Computed values

According to DFT (r2SCAN), LiCeTiO4 (space group P4/nmm) (remark: the magnetic order is undecided) has a maximum on-site magnetic moment of 0.86 μB, a magnetization of 0.13 T, an unsigned degree of spin polarisation at EF of 76 % and a magnetic energy difference ΔE = E_other − EFM (lowest-energy other order) of 3 meV per magnetic atom.
At the DFT (r2SCAN) level, hexagonal Au5Ca4Ge3 (space group No. 187) shows a crystallographic density Dx of 8.68 g/cc, a decomposition energy (negative if stable) of 32 meV atom⁻¹, an energy of cohesion of 3.84 eV per atom and a N(EF) of 0.28 per eV per atom.
According to r2SCAN+rVV10, monoclinic Ga4SSe3 (space group No. 11) has a crystallographic density Dx of 4.76 g/cc, a decomposition energy (negative if stable) of 6 meV atom⁻¹ and an energy of cohesion of 3.61 eV per atom.
At the DFT (r2SCAN) level, cubic Lu3O12Sb5 (space group No. 217) shows a modulus of elasticity in shear of 48 GPa and an E of 120 GPa.